Calculations on LaYTa2O8 (space group #5) ((001) plane strained biaxially by -1%) with r2SCAN yield a longest distance from Y to its first shell of neighbours of 2.480 Å and a strain normal to the (001) plane of 0.880 %.
Calculations on YCoNi3Sn6 (space group #8) ((001) plane strained biaxially by -1%) with r2SCAN yield a longest distance from Y to its first shell of neighbours of 3.711 Å and a strain normal to the (001) plane of 1.538 %.
Calculations on Y4Sb3S (space group #25) ((100) plane strained biaxially by +0.5%) with r2SCAN yield a longest distance from Y to its first shell of neighbours of 3.141 Å and a strain normal to the (100) plane of -0.411 %.
Calculations on YLuAu6 (space group #25) with r2SCAN yield a longest distance from Y to its first shell of neighbours of 3.066 Å.
With HSE06, we obtain for Y4N2STe2 (space group #12) (ε_[001] = +0.8%, uniaxial) a longest distance from Y to its first shell of neighbours of 2.336 Å and a mean transverse strain of -0.212 %.
With r2SCAN, we obtain for Y6As5S (space group #12) ((001) plane strained biaxially by +3%) a longest distance from Y to its first shell of neighbours of 2.941 Å and a strain normal to the (001) plane of -2.187 %.
With HSE06+D3, we obtain for YLuCl2Br4 (space group #5) ((001) plane strained biaxially by +1.5%) a longest distance from Y to its first shell of neighbours of 2.804 Å and a strain normal to the (001) plane of -0.492 %.
With r2SCAN, we obtain for Y5Rh2O12 (space group #12) (pressure: 16 GPa) a longest distance from Y to its first shell of neighbours of 2.330 Å and a change in volume of -7.916 %.
With r2SCAN, we obtain for Y8Te3 (space group #12) ((100) plane strained biaxially by -1%) a longest distance from Y to its first shell of neighbours of 4.192 Å and a strain normal to the (100) plane of 0.709 %.
With r2SCAN, we obtain for Y2NiZn (space group #11) (ε_[001] = +0.8%, uniaxial) a longest distance from Y to its first shell of neighbours of 3.136 Å and a mean transverse strain of -0.289 %.
With r2SCAN, we obtain for B-type Y2O3 ((010) plane strained biaxially by +1.5%) a longest distance from Y to its first shell of neighbours of 2.776 Å and a strain normal to the (010) plane of -1.131 %.
Calculations on Y3GaO6 (space group #36) ((001) plane strained biaxially by +1%) with HSE06 yield a longest distance from Y to its first shell of neighbours of 2.592 Å and a strain normal to the (001) plane of -0.561 %.
Calculations on Y2ScZn6Al6 (space group #69) (ε_[001] = +1.2%, uniaxial) with r2SCAN yield a longest distance from Y to its first shell of neighbours of 3.409 Å and a mean transverse strain of -0.272 %.
Calculations on Y2ScAlN4 (space group #12) (ε_[010] = -1%, uniaxial) with PBEsol yield a longest distance from Y to its first shell of neighbours of 2.378 Å and a mean transverse strain of 0.281 %.
Calculations on Mg3Y4Co2 (space group P2/m) (-0.75% uniaxial strain along [100]) with r2SCAN yield a longest distance from Y to its first shell of neighbours of 2.910 Å and a mean transverse strain of 0.293 %.
With r2SCAN, we obtain for YCo (space group Cmcm) (-1% uniaxial strain along [100]) a longest distance from Y to its first shell of neighbours of 3.100 Å and a mean transverse strain of 0.409 %.